DFT results

Calculations on the gas-phase dissociative electron attachment e⁻ + TiF4(PMe3) → TiF3(PMe3)⁻ + F with ωB97M-V//ωB97X-D3(BJ) (remark: not checked against measurements) yield a thermochemical onset at 0 K of 4.92 eV. With r²SCAN on r²SCAN+rVV10 geometries, we obtain for a surface O atom (bonded to H and 3 Hf; 2.5 Å below the adsorbate-free surface's top heavy atom) beside reacted HCOOH (split into CHO2 (on Hf) and H (on O)) on amorphous HfO₂ surface at a coverage of 6.7 OH per nm² (adsorption density 0.84 nm⁻²) (remark: one small patch, and a learned potential made the glass; other products may be lower) an initial-state Bader charge of O (no core hole) of -1.37 e and a QTAIM charge of O in the presence of the core hole, including the hole's charge of -0.86 e. With r²SCAN ΔSCF on r²SCAN+rVV10 geometries, we obtain for a surface O atom (bonded to H and Si, and to Hf of the adsorbate; donating an H bond to O; level with the adsorbate-free surface's top heavy atom) beside intact adsorbed HfI4 on α-cristobalite SiO2(101) with 4.9 single silanols per nm² (coverage 0.61 per nm²) (remark: its lab check passed, but had no case like this) an O 1s core ionization energy (relative to the vacuum level of the surface with no adsorbate, calibrated using one experimental peak) of 539.12 eV, an O 1s core-level shift with respect to the substrate line of 1.15 eV, an initial-state part of BE(O 1s) − BE(substrate O 1s) of 1.40 eV and an O 1s XPS shift due to final-state effects, measured from the substrate's own peak of -0.25 eV. Calculations on an O atom (bonded to 3 In at 2.07 to 2.12 Å) in a-InGaZnO (In:Ga:Zn = 1:2:1) (quenched structure 1, no defects) with r²SCAN with semicore states (remark: such values missed their lab check; a learned potential made the glass) yield an electric quadrupole coupling constant C_Q of the O-17 nucleus of 4.99 MHz. With HSE06 + transition-state theory with a kT/h prefactor, we obtain for an As dangling bond (backed by one As, one Ga and one In) near the interface of Al2O3 on As-terminated In0.5Ga0.5As(001) (1.3 Å into the In0.5Ga0.5As from interface 1, the upper As-terminated (001) face of In0.5Ga0.5As against Al2O3, total charge 0, reaction: As• + H2 → As-H + H) (remark: one path at one site in one model; the dangling bond's spin starts on another atom; the released atom ends up bonded, not free; the reactants have a lower arrangement; not checked against measurements) a base-10 logarithm of the zero-point-corrected forward rate in s⁻¹ at 125 °C of 2.1 and a base-10 logarithm of the zero-point-corrected forward rate in s⁻¹ at 400 °C of 6.7. Calculations on the surface reaction MoBr₄(ads) + SiH₃(ads) → MoBr₃(ads) + SiH₃Br(ads) on Si-terminated tetragonal MoSi₂(112) with optB88-vdW//rev-vdW-DF2 (remark: the same calculation in rev-vdW-DF2 missed its lab check; only an estimate, as no saddle converged) yield a reaction barrier referenced to the separately adsorbed reactants of 0.47 eV. With rev-vdW-DF2, we obtain for loss of one I atom from adsorbed AlH(CH₃)₂I to the surface, forming AlH(CH₃)₂* and I*, on Al-terminated Al₃Ta(110) (remark: the barrier may be too low, as DFT didn't follow the whole path) a transition-state Al–I bond length for the bond being broken of 3.54 Å, a modulus of the imaginary harmonic frequency of the transition structure on a rigid slab of 46 cm⁻¹, a transition-state net Bader charge of the adsorbate of -1.16 e and a ZPE correction to Ea,fwd of -0.03 eV. Calculations on polar orthorhombic (Pca21) HfO₂ with Ce on 6.25% of the cation sites ((111) film, +3% biaxial strain, Hf₃₀Ce₂O₆₄ SQS cell, homogeneous polarization switching with polar and spacer layers interchanged) with DFT (LDA) (remark: not checked against measurements) yield an energy barrier to polarisation reversal, ΔEb of 77.4 meV per formula unit, an E_reversed − E_initial (dopants fixed in place) of 0.0 meV per formula unit and a ½ΔP on switching, c-axis component of 46.4 μC cm⁻². Calculations on Pt on Si's site in 3C-SiC (F-43m) with DFT-r2SCAN (remark: the spin is unsure) yield an unpaired-spin count for q = +2 of 0.0, an unpaired-spin count for q = +1 of 1, an unpaired-spin count for q = -1 of 3, a Pt local moment for q = +1 (PAW sphere) of 0.30 μB and a Pt local moment for q = -1 (PAW sphere) of 0.91 μB. Calculations on the pre-reaction adduct in the vapor-phase ligand substitution TaF₅ + SiH₃N(CH₃)₂ → Ta(N(CH₃)₂)F₄ + SiH₃F (multiplicity = 1) with ωB97X-D3(BJ) yield a r(Ta–F) of the scissile bond of 1.90 Å, a Mayer bond order for the tantalum–fluorine bond that undergoes cleavage in the reaction of 0.95, a r(Si–N) of the scissile bond of 1.80 Å, a Mayer bond order for the silicon–nitrogen bond that undergoes cleavage in the reaction of 0.87, a d(Ta–N) for the bond formed by the reaction of 2.33 Å and a Mayer bond order of the new Ta–N bond made by the reaction of 0.44. With scalar-relativistic PBE0, we obtain for a two-atom system of uncharged He and Ir in free space (ΔE = E_pair − ΣE_atom, lowest electronic state identified) (remark: not checked against measurements; lacks spin-orbit coupling, which matters here) an interaction energy at a separation of 0.6 Å of 140.9 eV, an interaction energy at a separation of 0.7 Å of 80.90 eV, an interaction energy at a separation of 0.8 Å of 47.47 eV, an interaction energy at a separation of 0.9 Å of 27.95 eV, an interaction energy at a separation of 1 Å of 16.31 eV and an interaction energy at a separation of 1.1 Å of 9.398 eV. Calculations on missing oxygen atom in amorphous In-Zn oxide with an In-to-Zn atomic ratio of 1:5 (number of atoms: 150, sample index: 4) with HSE06 (relaxed in HSE06) + transition-state theory with r²SCAN prefactors (remark: a learned potential made the glass; not checked against measurements; the highest saddle's energy is only estimated) yield a base-10 logarithm of the defect diffusivity in cm²/s at 100 °C in the +2 charge state of -17.3, a base-10 logarithm of the defect diffusivity in cm²/s at 200 °C in the +2 charge state of -13.8, a base-10 logarithm of the defect diffusivity in cm²/s at 300 °C in the +2 charge state of -11.6 and a base-10 logarithm of the defect diffusivity in cm²/s at 400 °C in the +2 charge state of -10.0. Calculations on w-Al₀.₈₃Sc₀.₁₇N:Y with Y at 8.33% of cation sites (zero pressure, one Al₃₆Sc₈Y₄N₄₈ SQS) with DFT (LDA) (remark: not checked against measurements) yield an a-axis lattice constant of 3.227 Å and a cell length c of 4.977 Å. With RPBE//rev-vdW-DF2, we obtain for the reaction MoCl4* → MoCl3* + Cl* on Mo(110) precovered with 6.2 O per nm² (1.12 nm² cell) (remark: the layer rearranges into a higher form than its reference, and a lower one may exist) an apparent activation energy relative to the gas-phase reactant of -1.92 eV and a change in transition-state energy from the clean surface, with both energies relative to the gas of 1.51 eV. With BEEF-vdW on rev-vdW-DF2 geometries, we obtain for an ordered monolayer of the phosphonic acid C4H11O3P (R-PO(OH)2 → RPO3H* + ½ H2, R = butyl) on bare Cu(100) (3.94 molecules per nm², 1 per cell) (remark: this kind of calculation missed its lab check; such changes were mostly too negative) a Φ_coated − Φ_uncoated of -1.14 eV. Calculations on the aqueous reaction of the OH⁻ anion with Zn(OH)(H₂O)₂-OGa(OH)₂(H₂O) (a model cluster for oxides of In, Ga, Zn or Sn, including IGZO and ITO) that breaks the Zn-O bond (explicit solvation by 3 extra waters, 1 molar etchant, hydrolytic mechanism) with r²SCAN-D4/SMD//B3LYP-D4 (remark: this method missed its lab check; the change with temperature is unreliable; the metal has fewer neighbors than in many solids, so may react far more easily than its film; the metal may hold too few waters; ωB97M-V's barriers on metals are below measured ones; forms with a further bridge, which can be much lower, were left out) yield a log10 of the Eyring rate constant per bond (s⁻¹) at 80 °C and 1 M etchant of 8.9. Calculations on Cp/Al₃Sc(111) (Al/Sc-terminated) (slab area 2.03 × 10⁻¹⁴ cm² per cell) with RPBE//rev-vdW-DF2 (remark: not checked against measurements; the surface itself rearranges) yield an E_form per adsorbate (mean, 3.0 nm⁻², reference states CH₄(g), H₂(g)) of 6.20 eV and an E_form per adsorbate (mean, 3.4 nm⁻², reference states CH₄(g), H₂(g)) of 6.27 eV. With a mean-field microkinetic model on r²SCAN+rVV10//rev-vdW-DF2 (worse than guessing on published processes), we obtain for thermal ALD of TiSi2 on Si-terminated C49-TiSi2(021) (axes a < c < b) from Ti(N(CH3)2)4, then SiHCl3, then H2 (doses: 10 Pa for 2 s then 100 Pa for 10 s then 100 Pa for 10 s, with 5 s purges) (remark: this model missed its lab check; the model has no sink for the precursor's carbon, so any that stays limits growth; no growth of TiSi2, with solid TiN favoured; that may be false, as this functional puts deposition too far uphill; not yet steady) a net per-cycle Si growth at 100 °C of 0.0057 atoms/nm² and a net per-cycle Ti growth at 100 °C of 0.00 atoms/nm². With ωB97M-V//ωB97X-D3(BJ), we obtain for the gas-phase dissociative ionization e⁻ + Sn(OtBu) → Sn + OtBu⁺ (rearranged) + 2 e⁻ (remark: not checked against measurements; an atom's spin-orbit lowering may be too small) a thermochemical onset at 0 K of 9.03 eV. With LAK on r²SCAN geometries, we obtain for an O atom (bonded to 1 In, 1 Ga and 1 Zn at 1.88 to 2.01 Å) in amorphous InGaZnO4 of low density (5.24 g/cm³) (defect-free, quenched sample 2) (remark: such values missed their lab check; a learned potential made the glass) an electric quadrupole coupling constant C_Q of the O-17 nucleus of -4.12 MHz. With ωB97M-V/SMD//B3LYP-D4 with 12 explicit outer waters, we obtain for the aqueous equilibrium [Mn(H2O)6]²⁺ + C2H3N3 ⇌ [Mn(C2H3N3)(H2O)5]²⁺ + H2O (ligand, in any protonation state: 1,2,4-triazole) (remark: this method missed its lab check; the method's mean absolute error on like measurements is 1.8 log units) a log₁₀ K_bind (25 °C) of 2.4 and a ΔrG° at 25 °C of -13.5 kJ mol⁻¹. Calculations on a Mn-for-Ga substitution neighboring a Ga vacancy (MnGa–VGa) in alpha-gallium nitride (total magnetic moment 4 μB for q = +1 and 5 μB for q = 0) with HISS (remark: a lower electronic state was found; the spin is unsure; such values missed their lab check) yield a full width at half maximum of the emission band at 0 K for electron capture at charge +1 of 0.56 eV. Calculations on monoclinic (P21/c) Hf₀.₅Zr₀.₅O₂ where Sc occupies 6.25% of the cation sites and F occupies 3.12% of the anion sites (zero pressure, one Hf₁₅Zr₁₅Sc₂O₆₂F₂ SQS) with HSE06 on r²SCAN+rVV10 geometries (remark: not checked against measurements) yield a shift of the highest occupied level from its position in the polar Pca2_1 phase, using anion alignment of 0.00 eV and an anion-aligned conduction band edge, with the polar Pca21 phase's conduction band edge as zero of -0.25 eV. With LAK on r²SCAN geometries, we obtain for an O atom (bonded to 3 Ga; 2.91 Å from the defect) at an O vacancy (charge +2; the missing O was bonded to 3 Ga; nearest metals Ga at 1.7 Å, Ga at 2.0 Å, Ga at 2.0 Å, Ga at 3.0 Å and Ga at 3.5 Å) in Ga₂O₃ (amorphous) (remark: such values missed their lab check; a learned potential made the glass; includes a lasting rearrangement of the glass) an electric quadrupole coupling constant C_Q of the O-17 nucleus of 6.10 MHz.